Relaxed structures from a DFT study of Cl on S's site next to a vacancy of Zn in ZnS (F-43m)

They can include metastable forms and reference structures, such as a clean host or a free molecule. Learned potentials proposed many of the starting structures, and made any amorphous part.

A periodic cell (ClS127Zn127, charge -1), relaxed in HSE06:
255
Lattice="-10.8506 10.8506 10.8506 10.8506 -10.8506 10.8506 10.8506 10.8506 -10.8506" pbc="T T T"
S 9.496 9.495 -9.495
S 9.494 6.781 -6.782
S 6.781 9.495 -6.782
Zn 5.427 5.425 -5.423
Zn 8.138 8.135 -5.425
Zn 5.421 10.845 -5.42
Zn 8.14 13.551 -5.427
S 4.07 4.07 -4.069
S 9.492 4.071 -4.069
S 14.92 4.07 -4.069
S 6.781 6.786 -4.068
S 12.206 6.782 -4.07
S 4.067 9.497 -4.066
S 9.494 9.495 -4.069
S 6.781 12.207 -4.068
S 4.068 14.919 -4.068
Zn 5.428 2.713 -2.715
Zn 16.279 2.716 -2.713
Zn 2.716 5.429 -2.698
Zn 8.136 5.425 -2.715
Zn 13.565 5.424 -2.714
Zn 5.415 8.133 -2.702
Zn 10.851 8.136 -2.712
Zn 2.697 10.836 -2.689
Zn 8.133 10.845 -2.708
Zn 5.418 13.557 -2.706
Zn 2.706 16.272 -2.708
S 4.07 1.357 -1.357
S 9.495 1.359 -1.356
S 14.921 1.358 -1.356
S 6.782 4.07 -1.357
S 12.206 4.073 -1.354
S 4.066 6.788 -1.354
S 9.492 6.784 -1.356
S 6.778 9.497 -1.355
S 4.068 12.207 -1.356
S 9.493 12.204 -1.353
S 1.358 14.917 -1.355
S 4.065 17.631 -1.353
S 1.355 9.494 -1.343
Zn 0.002 0.006 0
Zn 5.426 0.005 -0.002
Zn 16.277 0.002 -0.004
Zn 2.716 2.732 -0.003
Zn 8.136 2.715 -0.002
Zn 13.565 2.715 -0.004
Zn 5.411 5.429 -0.003
Zn 10.848 5.428 0
Zn 0.079 5.502 0.033
Zn 8.127 8.137 0.002
Zn 5.402 10.836 0.016
Zn 10.85 10.847 0.004
Zn 2.697 13.541 0.016
Zn 8.133 13.559 0.006
Zn -0.002 16.266 0.002
Zn 5.421 16.272 0.006
Zn 2.709 18.989 0.004
Zn 2.647 8.084 0.066
Zn -0.054 10.786 0.066
S -1.339 4.077 1.346
S 4.07 -1.355 1.356
S 9.496 -1.355 1.356
S 14.92 -1.355 1.355
S 1.357 1.362 1.355
S 6.785 1.355 1.357
S 12.208 1.358 1.355
S 17.635 1.36 1.354
S 4.076 4.064 1.359
S 9.493 4.071 1.357
S 14.922 4.073 1.355
S 1.304 6.824 1.408
S 6.777 6.783 1.357
S 12.207 6.785 1.356
S -1.315 9.443 1.408
S 4.056 9.494 1.357
S 9.492 9.494 1.357
S 1.355 12.195 1.357
S 6.778 12.206 1.354
S -1.356 14.916 1.357
S 4.067 14.917 1.354
S 1.356 17.631 1.357
Zn 2.679 5.502 2.634
Zn 5.424 -2.712 2.715
Zn 10.85 -2.712 2.716
Zn 16.275 -2.714 2.713
Zn 2.712 0.006 2.71
Zn 8.14 0.001 2.715
Zn 13.559 -0.003 2.713
Zn 18.987 -0.001 2.71
Zn -0.001 2.721 2.713
Zn 5.425 2.72 2.709
Zn 10.848 2.713 2.713
Zn 16.265 2.703 2.708
Zn 8.129 5.429 2.71
Zn 13.561 5.425 2.71
Zn 5.396 8.142 2.709
Zn 10.847 8.139 2.713
Zn 8.127 10.849 2.715
Zn 0.004 13.535 2.709
Zn 5.415 13.553 2.718
Zn -2.709 16.267 2.71
Zn 2.71 16.266 2.715
Zn 0 18.986 2.713
Zn 2.647 10.786 2.767
S 1.304 9.443 4.027
S 9.494 -4.068 4.07
S 14.919 -4.067 4.071
S 1.357 -1.355 4.067
S 6.782 -1.356 4.07
S 12.206 -1.356 4.071
S -1.355 1.354 4.067
S 4.071 1.357 4.068
S 9.496 1.356 4.071
S 14.916 1.354 4.071
S 1.366 4.077 4.052
S 6.783 4.07 4.072
S 12.207 4.07 4.069
S 17.622 4.06 4.076
Cl -1.437 6.702 4.149
S 4.063 6.782 4.07
S 9.493 6.783 4.069
S 6.777 9.495 4.069
S -1.357 12.202 4.07
S 4.066 12.205 4.063
S -4.069 14.922 4.072
S 1.356 14.916 4.069
Zn 2.679 8.218 5.349
Zn 0.079 10.818 5.349
Zn 5.427 -5.427 5.427
Zn 10.853 -5.421 5.435
Zn 2.713 -2.714 5.424
Zn 8.141 -2.709 5.435
Zn 13.561 -2.714 5.436
Zn 0.003 -0.001 5.427
Zn 5.427 0.003 5.427
Zn 10.849 -0.002 5.436
Zn 2.714 2.722 5.415
Zn 8.137 2.715 5.427
Zn 13.557 2.709 5.43
Zn 5.413 5.441 5.411
Zn 10.847 5.426 5.426
Zn 16.263 5.428 5.424
Zn 8.129 8.141 5.422
Zn 5.411 10.855 5.422
Zn 2.716 13.55 5.422
Zn -2.698 13.551 5.411
Zn 0.002 16.268 5.422
Zn 0.088 5.35 5.502
Zn -2.789 8.227 5.502
S 9.492 -6.781 6.78
S 6.781 -4.071 6.78
S 12.207 -4.068 6.786
S 4.066 -1.357 6.778
S 9.494 -1.356 6.786
S 1.358 1.36 6.779
S 6.782 1.358 6.781
S 12.209 1.355 6.785
S -1.363 4.06 6.792
S 4.068 4.072 6.779
S 9.498 4.069 6.782
S -4.079 6.776 6.792
S 1.366 6.8 6.774
S 6.783 6.78 6.782
S 12.207 6.783 6.782
S -6.779 9.497 6.779
S -1.339 9.505 6.774
S 4.076 9.492 6.787
S 9.493 9.494 6.781
S -4.067 12.207 6.779
S 1.353 12.215 6.787
S 6.782 12.208 6.782
Zn 10.854 -8.13 8.138
Zn 5.432 -2.708 8.138
Zn 2.716 0.002 8.137
Zn 0.004 2.703 8.149
Zn 5.425 2.716 8.135
Zn 10.845 2.703 8.149
Zn 2.714 5.437 8.13
Zn 8.137 5.424 8.136
Zn -5.436 8.143 8.149
Zn -0.001 8.138 8.13
Zn 5.425 8.143 8.131
Zn 10.848 8.139 8.139
Zn -8.137 10.855 8.137
Zn -2.702 10.853 8.13
Zn 2.716 10.855 8.119
Zn 8.136 10.854 8.137
Zn 0.004 13.564 8.131
Zn 8.152 -5.41 8.151
Zn 10.854 -2.708 8.167
Zn 8.141 0.004 8.153
Zn -2.711 5.428 8.151
S 9.495 -9.494 9.493
S 6.784 -6.779 9.495
S 12.204 -6.786 9.488
S 4.069 -4.067 9.493
S 9.494 -4.069 9.5
S 1.357 -1.355 9.494
S 6.776 -1.359 9.487
S 4.068 1.358 9.493
S 9.5 1.354 9.497
S -4.07 4.069 9.495
S 1.358 4.073 9.492
S 6.782 4.07 9.494
S -1.355 6.784 9.497
S 4.071 6.784 9.495
S 9.496 6.78 9.495
S -9.494 9.496 9.494
S -4.066 9.497 9.492
S 1.357 9.496 9.489
S 6.785 9.494 9.497
Zn 8.148 -8.129 10.849
Zn 5.434 -5.414 10.849
Zn 5.444 0.004 10.847
Zn 2.716 2.715 10.849
Zn 8.141 2.699 10.848
Zn 5.426 5.424 10.849
Zn 2.712 8.141 10.845
Zn 0.002 10.851 10.845
Zn 2.718 -2.709 10.851
Zn 8.214 -2.633 10.884
Zn 0.002 5.425 10.852
Zn -2.714 8.141 10.852
Zn 8.139 8.136 10.851
S 6.789 -4.051 12.197
S 4.074 -1.354 12.206
S 1.357 1.358 12.206
S 6.776 1.364 12.21
S -1.356 4.07 12.207
S 4.066 4.073 12.208
S -4.069 6.783 12.207
S 1.357 6.785 12.207
S 6.782 6.782 12.208
Zn 8.061 -5.501 13.475
Zn 8.214 -0.032 13.485
Zn 5.433 -2.712 13.564
Zn 2.718 0 13.561
Zn 0 2.713 13.566
Zn 5.432 2.713 13.559
Zn -2.713 5.426 13.567
Zn 2.713 5.428 13.566
S 4.066 -4.067 14.918
S 1.356 -1.355 14.917
S 6.789 -1.346 14.902
S -1.358 1.356 14.918
S 4.069 1.359 14.918
S -4.07 4.069 14.916
S 1.355 4.071 14.921
S -6.782 6.78 14.918
Zn 2.711 -2.709 16.277
Zn -0.003 0.001 16.274
Zn 5.434 0.003 16.265
Zn -2.715 2.715 16.277
Zn 2.715 2.715 16.278
S 1.355 1.355 17.629

A periodic cell (ClS127Zn127, charge -1), relaxed in DD-r2SCAN (18.4% exact exchange):
255
Lattice="-10.7866 10.7866 10.7866 10.7866 -10.7866 10.7866 10.7866 10.7866 -10.7866" pbc="T T T"
S 9.44 9.439 -9.439
S 9.438 6.741 -6.741
S 6.741 9.439 -6.742
S 6.734 14.825 -6.736
Zn 5.394 5.393 -5.39
Zn 8.089 8.087 -5.392
Zn 13.483 8.088 -5.395
Zn 5.389 10.781 -5.389
Zn 8.092 13.471 -5.396
S 4.044 4.046 -4.044
S 9.435 4.047 -4.044
S 14.831 4.044 -4.046
S 6.739 6.746 -4.043
S 12.134 6.741 -4.046
S 4.043 9.441 -4.042
S 9.438 9.439 -4.045
S 6.741 12.135 -4.045
S 4.044 14.832 -4.045
Zn 5.395 2.697 -2.699
Zn 16.182 2.699 -2.697
Zn 2.698 5.398 -2.681
Zn 8.087 5.393 -2.698
Zn 13.485 5.391 -2.698
Zn 5.381 8.085 -2.684
Zn 10.786 8.088 -2.696
Zn 2.681 10.771 -2.673
Zn 8.085 10.781 -2.692
Zn 5.387 13.477 -2.69
Zn 2.691 16.175 -2.692
S 4.045 1.349 -1.349
S 14.832 1.349 -1.348
S 9.439 1.35 -1.348
S 6.74 4.046 -1.348
S 12.133 4.048 -1.346
S 4.039 6.749 -1.342
S 9.436 6.744 -1.347
S 1.347 9.438 -1.335
S 6.738 9.441 -1.347
S 4.044 12.135 -1.348
S 9.437 12.133 -1.346
S 1.35 14.829 -1.347
S 4.042 17.527 -1.346
Zn 0.002 0.005 0
Zn 5.394 0.004 -0.002
Zn 16.181 0.002 -0.004
Zn 2.699 2.716 -0.003
Zn 8.087 2.698 -0.002
Zn 13.485 2.698 -0.004
Zn 5.377 5.398 -0.002
Zn 10.784 5.395 0
Zn 0.077 5.471 0.035
Zn 8.079 8.089 0.003
Zn 5.369 10.771 0.016
Zn 10.786 10.784 0.003
Zn 2.681 13.46 0.016
Zn 8.085 13.479 0.006
Zn -0.002 16.17 0.003
Zn 5.389 16.175 0.006
Zn 2.693 18.876 0.003
Zn 2.627 8.037 0.07
Zn -0.053 10.717 0.07
S 4.046 -1.347 1.347
S 9.44 -1.347 1.348
S 14.832 -1.347 1.348
S 6.744 1.346 1.35
S 12.136 1.35 1.348
S 1.349 1.353 1.347
S 17.531 1.352 1.346
S 9.437 4.046 1.349
S 14.834 4.049 1.346
S -1.331 4.054 1.339
S 6.737 6.742 1.349
S 12.135 6.744 1.348
S 4.031 9.438 1.349
S 9.436 9.438 1.349
S 1.347 12.122 1.349
S 6.738 12.133 1.346
S -1.348 14.827 1.349
S 4.043 14.829 1.346
S 1.348 17.526 1.349
S 4.05 4.042 1.353
S 1.289 6.788 1.407
S -1.302 9.38 1.407
Zn 2.661 5.471 2.62
Zn -2.619 10.752 2.62
Zn 5.392 -2.697 2.699
Zn 10.786 -2.697 2.7
Zn 16.179 -2.699 2.697
Zn 2.696 0.005 2.694
Zn 8.091 0.001 2.699
Zn 13.48 -0.003 2.697
Zn 18.875 -0.001 2.694
Zn 0 2.704 2.696
Zn 5.392 2.704 2.693
Zn 10.784 2.696 2.697
Zn 16.171 2.688 2.693
Zn 8.081 5.397 2.695
Zn 13.481 5.393 2.694
Zn 5.364 8.093 2.693
Zn 10.783 8.09 2.697
Zn 2.627 10.717 2.75
Zn 8.079 10.784 2.698
Zn 0.003 13.455 2.693
Zn 5.381 13.471 2.701
Zn -2.694 16.171 2.695
Zn 2.694 16.17 2.698
Zn 0 18.873 2.697
S 9.438 -4.045 4.046
S 14.83 -4.043 4.047
S 1.349 -1.348 4.043
S 6.742 -1.349 4.046
S 12.134 -1.348 4.047
S -1.347 1.346 4.043
S 4.046 1.348 4.044
S 9.44 1.348 4.047
S 14.829 1.346 4.046
S 6.743 4.045 4.048
S 12.135 4.045 4.045
S 1.357 4.054 4.027
S 4.039 6.741 4.046
S 9.437 6.742 4.045
S 1.289 9.379 3.998
S 6.737 9.438 4.045
S -1.35 12.13 4.046
S 4.039 12.129 4.037
S 9.436 12.134 4.043
S -4.046 14.834 4.048
S 1.347 14.827 4.045
S 6.739 14.83 4.041
S 4.044 17.526 4.043
Cl -1.416 6.674 4.112
Zn 2.661 8.167 5.316
Zn 0.077 10.751 5.316
Zn 5.394 -5.396 5.394
Zn 10.788 -5.39 5.402
Zn 8.093 -2.694 5.402
Zn 13.48 -2.698 5.404
Zn 0.002 -0.001 5.394
Zn 5.395 0.002 5.396
Zn 10.785 -0.002 5.404
Zn 2.698 2.706 5.382
Zn 8.089 2.698 5.396
Zn 13.477 2.693 5.398
Zn 5.381 5.407 5.38
Zn 10.783 5.393 5.394
Zn 16.167 5.396 5.391
Zn 8.081 8.092 5.39
Zn -5.384 10.788 5.382
Zn 5.377 10.789 5.389
Zn 10.784 10.787 5.392
Zn -2.683 13.471 5.38
Zn 2.698 13.468 5.389
Zn 0.002 16.171 5.39
Zn 0.085 5.323 5.463
Zn -2.767 8.176 5.463
S 6.741 -4.048 6.74
S 12.134 -4.044 6.746
S 4.043 -1.35 6.739
S 9.438 -1.349 6.746
S 6.742 1.348 6.742
S 12.137 1.347 6.745
S 1.35 1.352 6.738
S -1.355 4.038 6.748
S 4.044 4.047 6.74
S 9.442 4.043 6.744
S -4.052 6.736 6.748
S 6.743 6.739 6.742
S 12.135 6.742 6.742
S 1.357 6.76 6.733
S -6.739 9.44 6.738
S -1.331 9.448 6.733
S 4.05 9.434 6.745
S 9.437 9.437 6.741
S -4.044 12.135 6.74
S 1.343 12.14 6.745
S 6.74 12.135 6.741
Zn 10.79 -8.082 8.091
Zn 8.103 -5.379 8.102
Zn 5.401 -2.693 8.091
Zn 10.789 -2.693 8.119
Zn 2.7 0.002 8.089
Zn 8.094 0.002 8.106
Zn 0.004 2.688 8.099
Zn 5.393 2.699 8.088
Zn 10.781 2.685 8.102
Zn -2.695 5.396 8.102
Zn 2.698 5.404 8.081
Zn 8.089 5.391 8.089
Zn -5.402 8.094 8.098
Zn 0 8.09 8.083
Zn 5.392 8.094 8.082
Zn 10.784 8.09 8.091
Zn -8.088 10.791 8.089
Zn -2.686 10.788 8.081
Zn 2.699 10.79 8.071
Zn 8.087 10.789 8.088
Zn 0.003 13.483 8.082
S 9.439 -9.438 9.437
S 6.743 -6.74 9.439
S 12.13 -6.745 9.433
S 4.044 -4.044 9.437
S 9.437 -4.046 9.444
S 6.738 -1.353 9.433
S 1.349 -1.347 9.437
S 4.045 1.349 9.438
S 9.446 1.343 9.444
S -4.046 4.045 9.438
S 1.35 4.049 9.435
S 6.742 4.044 9.439
S -1.347 6.744 9.441
S 4.046 6.743 9.439
S 9.44 6.74 9.439
S -9.438 9.439 9.437
S -4.042 9.44 9.435
S 1.349 9.44 9.434
S 6.744 9.437 9.44
Zn 8.101 -8.081 10.785
Zn 5.402 -5.382 10.785
Zn 2.701 -2.694 10.787
Zn 8.167 -2.619 10.822
Zn 5.412 0.003 10.784
Zn 2.7 2.698 10.785
Zn 8.094 2.681 10.785
Zn 0.002 5.393 10.788
Zn 5.394 5.391 10.785
Zn -2.698 8.093 10.788
Zn 2.696 8.093 10.782
Zn 8.091 8.088 10.786
Zn 0.002 10.787 10.782
S 6.75 -4.027 12.125
S 4.049 -1.347 12.134
S 1.349 1.35 12.134
S 6.738 1.354 12.14
S -1.348 4.045 12.134
S 4.042 4.048 12.136
S -4.045 6.742 12.134
S 1.349 6.744 12.135
S 6.742 6.741 12.136
Zn 8.02 -5.463 13.397
Zn 5.4 -2.696 13.483
Zn 2.701 0 13.481
Zn 0 2.696 13.486
Zn 5.401 2.696 13.48
Zn -2.698 5.393 13.487
Zn 2.697 5.395 13.486
S 4.042 -4.043 14.829
S 1.348 -1.347 14.829
S 6.75 -1.339 14.814
S 4.044 1.35 14.831
S 1.347 4.046 14.833
Zn 2.695 -2.694 16.181
Zn -2.7 2.698 16.181
Zn 2.698 2.698 16.183
S 1.347 1.346 17.525
S -1.352 4.045 17.527

A periodic cell (ClS127Zn127, charge -1), relaxed in r2SCAN:
255
Lattice="-10.7804 10.7804 10.7804 10.7804 -10.7804 10.7804 10.7804 10.7804 -10.7804" pbc="T T T"
S 9.434 9.433 -9.433
S 9.432 6.737 -6.738
S 6.737 9.433 -6.738
S 6.729 14.816 -6.731
Zn 5.391 5.389 -5.387
Zn 8.084 8.082 -5.389
Zn 13.475 8.083 -5.391
Zn 5.385 10.775 -5.385
Zn 8.086 13.463 -5.392
S 4.042 4.044 -4.042
S 9.429 4.044 -4.042
S 14.822 4.042 -4.043
S 6.735 6.742 -4.041
S 12.126 6.737 -4.043
S 4.04 9.435 -4.039
S 9.432 9.434 -4.042
S 6.736 12.128 -4.042
S 4.041 14.823 -4.042
Zn 5.392 2.695 -2.697
Zn 16.172 2.698 -2.695
Zn 2.697 5.394 -2.68
Zn 8.082 5.389 -2.696
Zn 13.477 5.388 -2.696
Zn 5.377 8.08 -2.683
Zn 10.78 8.083 -2.694
Zn 2.678 10.765 -2.671
Zn 8.08 10.775 -2.69
Zn 5.383 13.469 -2.688
S 4.042 1.348 -1.348
S 9.433 1.349 -1.348
S 14.823 1.348 -1.347
S 6.736 4.044 -1.347
S 12.126 4.046 -1.345
S 4.036 6.746 -1.341
S 9.43 6.74 -1.347
S 1.346 9.432 -1.332
S 6.733 9.435 -1.345
S 4.041 12.127 -1.346
S 9.43 12.126 -1.345
S 1.349 14.82 -1.345
S 6.736 14.823 -1.347
S 4.039 17.517 -1.345
Zn 0.002 0.005 0
Zn 5.391 0.004 -0.002
Zn 16.171 0.002 -0.004
Zn 2.697 2.714 -0.003
Zn 8.082 2.697 -0.002
Zn 13.477 2.697 -0.004
Zn 5.374 5.394 -0.002
Zn 10.777 5.392 0
Zn 0.078 5.468 0.035
Zn 8.074 8.084 0.003
Zn 5.366 10.765 0.016
Zn 10.779 10.777 0.003
Zn 2.678 13.452 0.016
Zn 8.08 13.471 0.006
Zn -0.003 16.16 0.003
Zn 5.385 16.166 0.006
Zn 2.691 18.866 0.004
Zn 2.625 8.031 0.069
Zn -0.055 10.712 0.069
S 4.043 -1.347 1.347
S 9.434 -1.347 1.348
S 14.823 -1.346 1.347
S 6.74 1.346 1.349
S 12.128 1.349 1.347
S 1.348 1.353 1.346
S 17.521 1.351 1.346
S 9.431 4.044 1.349
S 14.825 4.046 1.346
S -1.329 4.052 1.337
S 6.732 6.739 1.349
S 12.127 6.74 1.347
S 4.027 9.432 1.349
S 9.43 9.433 1.348
S 1.346 12.113 1.349
S 6.733 12.126 1.346
S -1.348 14.818 1.349
S 4.04 14.82 1.346
S 1.346 17.516 1.348
S 4.046 4.04 1.352
S 1.284 6.789 1.411
S -1.297 9.37 1.411
Zn 2.659 5.468 2.617
Zn -2.618 10.745 2.617
Zn 5.389 -2.695 2.698
Zn 10.779 -2.695 2.699
Zn 16.169 -2.697 2.695
Zn 2.694 0.006 2.693
Zn 8.086 0.001 2.698
Zn 13.471 -0.003 2.696
Zn 18.864 -0.001 2.693
Zn -0.001 2.703 2.695
Zn 5.389 2.703 2.692
Zn 10.777 2.695 2.695
Zn 16.161 2.686 2.691
Zn 8.075 5.394 2.693
Zn 13.473 5.389 2.693
Zn 5.36 8.089 2.692
Zn 10.776 8.085 2.695
Zn 2.625 10.711 2.75
Zn 8.074 10.778 2.697
Zn 0.003 13.447 2.692
Zn 5.377 13.464 2.701
Zn -2.693 16.162 2.693
Zn 2.692 16.16 2.697
Zn -0.001 18.863 2.696
S 9.432 -4.042 4.044
S 14.821 -4.041 4.045
S 1.347 -1.347 4.041
S 6.738 -1.348 4.044
S 12.127 -1.348 4.045
S -1.346 1.345 4.041
S 4.043 1.348 4.042
S 9.434 1.347 4.045
S 14.82 1.345 4.044
S 6.738 4.043 4.046
S 12.127 4.043 4.043
S 1.357 4.052 4.023
S 4.035 6.737 4.044
S 9.431 6.738 4.043
S 1.283 9.37 3.992
S 6.732 9.432 4.042
S -1.349 12.122 4.044
S 4.035 12.122 4.035
S 9.43 12.128 4.041
S -4.044 14.825 4.046
S 1.346 14.818 4.042
S 6.735 14.822 4.039
S 4.041 17.516 4.041
Cl -1.413 6.674 4.108
Zn 2.659 8.164 5.313
Zn 0.078 10.745 5.313
Zn 5.391 -5.393 5.391
Zn 10.782 -5.387 5.399
Zn 8.088 -2.693 5.4
Zn 13.472 -2.697 5.401
Zn 0.002 -0.001 5.391
Zn 5.391 0.003 5.393
Zn 10.778 -0.002 5.401
Zn 2.695 2.705 5.379
Zn 8.084 2.697 5.393
Zn 13.469 2.691 5.395
Zn 5.377 5.405 5.376
Zn 10.776 5.39 5.391
Zn 16.157 5.393 5.388
Zn 8.075 8.088 5.387
Zn -5.382 10.781 5.38
Zn 5.374 10.783 5.387
Zn 10.777 10.781 5.389
Zn -2.682 13.463 5.376
Zn 2.697 13.46 5.387
Zn 0.001 16.162 5.387
Zn 0.086 5.318 5.463
Zn -2.768 8.172 5.463
S 9.429 -6.738 6.737
S 6.736 -4.045 6.737
S 12.126 -4.042 6.743
S 4.04 -1.348 6.735
S 9.433 -1.348 6.743
S 6.738 1.348 6.739
S 12.129 1.346 6.742
S 1.348 1.351 6.735
S -1.355 4.035 6.745
S 4.041 4.045 6.736
S 9.436 4.041 6.74
S -4.051 6.731 6.746
S 6.738 6.735 6.738
S 12.127 6.738 6.738
S 1.357 6.758 6.729
S -6.736 9.435 6.735
S -1.329 9.443 6.729
S 4.047 9.429 6.741
S 9.431 9.432 6.737
S -4.041 12.128 6.736
S 1.342 12.133 6.741
S 6.736 12.128 6.737
Zn 10.783 -8.077 8.086
Zn 8.099 -5.376 8.098
Zn 5.397 -2.691 8.086
Zn 10.783 -2.691 8.115
Zn 2.698 0.002 8.084
Zn 8.088 0.003 8.101
Zn 0.003 2.687 8.094
Zn 5.389 2.698 8.083
Zn 10.774 2.683 8.098
Zn -2.694 5.393 8.098
Zn 2.695 5.401 8.076
Zn 8.084 5.388 8.084
Zn 13.469 5.386 8.09
Zn -5.4 8.089 8.095
Zn -0.001 8.085 8.078
Zn 5.389 8.089 8.078
Zn 10.777 8.086 8.086
Zn -8.084 10.784 8.084
Zn -2.685 10.781 8.076
Zn 2.697 10.784 8.067
Zn 8.082 10.783 8.084
Zn 0.003 13.475 8.078
S 9.433 -9.432 9.432
S 6.739 -6.735 9.434
S 12.123 -6.741 9.428
S 4.042 -4.042 9.432
S 9.431 -4.043 9.439
S 6.734 -1.352 9.428
S 1.347 -1.346 9.432
S 4.042 1.348 9.433
S 9.44 1.342 9.439
S 1.349 4.046 9.43
S 6.738 4.042 9.433
S -1.346 6.74 9.436
S 4.043 6.739 9.433
S 9.434 6.736 9.434
S -9.433 9.434 9.432
S -4.04 9.435 9.43
S 1.348 9.435 9.428
S 6.74 9.432 9.435
Zn 8.095 -8.075 10.78
Zn 5.399 -5.379 10.78
Zn 2.699 -2.692 10.781
Zn 8.162 -2.616 10.816
Zn 5.408 0.003 10.778
Zn 2.698 2.697 10.779
Zn 8.088 2.68 10.778
Zn 0.002 5.389 10.782
Zn 5.391 5.388 10.778
Zn -2.697 8.088 10.782
Zn 2.694 8.088 10.775
Zn 8.086 8.083 10.78
Zn 0.002 10.781 10.775
S 6.746 -4.023 12.118
S 4.047 -1.346 12.127
S 1.347 1.349 12.127
S 6.734 1.352 12.133
S -1.348 4.043 12.128
S 4.04 4.046 12.129
S -4.044 6.738 12.128
S 1.347 6.74 12.128
S 6.738 6.737 12.129
Zn 8.011 -5.463 13.389
Zn 5.397 -2.695 13.476
Zn 2.699 0 13.473
Zn -0.001 2.695 13.478
Zn 5.397 2.694 13.472
Zn -2.697 5.39 13.48
Zn 2.694 5.392 13.478
S 4.039 -4.04 14.821
S 1.347 -1.347 14.821
S 6.746 -1.337 14.804
S 4.042 1.349 14.823
S 1.346 4.044 14.824
Zn 2.692 -2.692 16.172
Zn -2.699 2.697 16.172
Zn 2.697 2.697 16.173
S 1.345 1.346 17.515
